DFT results

crystal  space group  system  method  relative energy vs. the C2/m ordering with 42% heteroatomic pairs [meV atom⁻¹]
C4NbTa3  P2/m, No. 10  -  MACE-MPA-0 (machine-learned potential)  2.685
InLu3N4  C2/m, No. 12  C2/m order with 46% unlike pairs  DFT-PBEsol  3.836